| compound | system | theory | remark | Si-H bond length (charge state 0) [Å] | harmonic Si-H stretch wavenumber (charge state 0) [cm-1] | anharmonic Si-H stretch wavenumber (charge state 0) [cm-1] | harmonic Si-D stretch wavenumber (charge state 0) [cm-1] | anharmonic Si-D stretch wavenumber (charge state 0) [cm-1] |
|---|---|---|---|---|---|---|---|---|
| O vacancy with added 2 H near the interface of SiO2 on Si(001) (model 2) | 1.4 Å into the a-SiO$_2$ from interface 1 | DFT (r2SCAN) | one site in one model; this method missed its lab check | 1.460 | 2353 | 2294 | 1693 | 1662 |